According to r2SCAN, TeSe3O9 in #9 has a formation energy per atom of -0.68 eV/atom.